Computed values

Compound & Symmetry & Method & Remark & Magnetic moment per atom [μ_B/atom] & experiment \\
\hline
Cu(IO3)2 & P21 & r2SCAN+U+rVV10 & - & 0.00 & - \\
SrAl2O4 & P2_1 & r2SCAN & - & 0.00 & - \\
ScTi4N5 & Immm & r2SCAN & - & 0.00 & - \\
ScCoAl & Amm2 & r2SCAN & the magnetic order is undecided & 0.33 & - \\
CeNi5 & P6/mmm & r2SCAN & - & 0.19 & - \\
GdFeSi & P4/nmm & r2SCAN & - & 1.80 & saturation moment per atom = 2.37 μB (PbFCl type) \\
Zr2Mn12GaSn11 & P-6m2 & r2SCAN & - & 0.00 & - \\
MgPd8Sn2 & Immm & r2SCAN & - & 0.00 & - \\
MgTi2Ir3 & P4/mmm & r2SCAN & - & 0.00 & - \\
CrVW2O8 & Cmmm & r2SCAN+U & - & 0.58 & - \\
CrWTe4 & P-6m2 & r2SCAN+rVV10 & - & 0.00 & - \\
PbTi2O6 & C2/m & r2SCAN+U & - & 0.00 & - \\
BaCaFe4O7 & Cc & r2SCAN+U & - & 0.00 & - \\
Zr6Rh7Al16 & Fm-3m & r2SCAN & - & 0.08 & - \\
CdZn7Se8 & F-43m & HSE06 & - & 0.00 & - \\
Ruddlesden-Popper Sr3Fe2O6 & I4/mmm & r2SCAN & - & 0.00 & - \\
BaW2O6 & C2/m & r2SCAN & - & 0.00 & - \\
PdSn & Pm-3m & r2SCAN & - & 0.00 & - \\
PdV2O6 & C2/c & HSE06 & - & 0.00 & - \\
WRu3 & P-6m2 & r2SCAN & - & 0.00 & - \\
ScGaO3 & C2/m & r2SCAN & - & 0.00 & - \\
Zn2VO4 & P4122 & r2SCAN+rVV10 & the magnetic order is undecided & 0.14 & - \\
Ca2LaRuO6 & Pc & r2SCAN+rVV10 & - & 0.00 & - \\
ZrVFe & Amm2 & r2SCAN & - & 0.24 & - \\